DD-PBE0 on HSE06 geometries run on zinc-blende GaAs (F-43m), B on Ga's site next to Ga on As's site, charge -1, spin 1/2, about Cs symmetry, nucleus: As with 4 Ga at 2.45 to 2.46 Å, 4.1 Å from the atom with the most spin, mean of 2 alike (remark: rough, as it's sensitive to the k-mesh) finished: quadrupole coupling eQVzz/h of ⁷⁵As = -14.9 MHz
r2SCAN on HSE06 geometries run on 4H-carborundum, arsenic-on-silicon substitution next to a titanium-on-silicon substitution, 4H polytype, charge 0, spin 1/2, on the hexagonal site of Si and the quasi-cubic site of Si, about Cs symmetry, nucleus: As with 4 C at 1.89 to 1.94 Å, part of the defect, 3.2 Å from the atom with the most spin finished: quadrupole coupling eQVzz/h of ⁷⁵As = -32.0 MHz, net spin on the atom (in its Voronoi cell) = 0.033 electrons
HSE06 run on bixbyite diindium trioxide, arsenic-on-oxygen substitution, charge +2, spin 1/2, about C1 symmetry, nucleus: As with 1 O at 1.79 Å and 3 In at 2.43 to 2.76 Å, part of the defect and with the most spin (remark: this charge is never the stable one) finished: quadrupole coupling eQVzz/h of ⁷⁵As = -305 MHz, field-gradient asymmetry η = 0.37, net spin on the atom (in its Voronoi cell) = 0.598 electrons, net s spin on the atom (in its PAW sphere) = 0.004 electrons, net p spin on the atom (in its PAW sphere) = 0.319 electrons, net d spin on the atom (in its PAW sphere) = 0.004 electrons